[r2SCAN meta-GGA] ordered Hf0.5Zr0.5O2 (Pc), lanthanum atom occupying a zirconium lattice site, overall spin moment 2 μB when the defect charge is +1, 1 μB when it is 0 (remark: the same atoms are lower as another defect; one charge would lose its carrier to a band; the host also self-traps holes; such energies were too low in their lab check): vertical photoionization energy (hole release from charge +1) = 0.85 eV
[DD-r2SCAN] cubic Y2O3, zinc atom occupying an yttrium lattice site, yttrium site having 6 oxygen neighbours, mean distance 2.28 Å, excess of spin-up over spin-down worth 0 μB at charge -1 and 1 μB at charge -2 (remark: it has rearranged away from the named sites; one charge is never the lowest (negative U); such values missed their lab check): vertical photoionization energy (electron release from charge -2) = 2.34 eV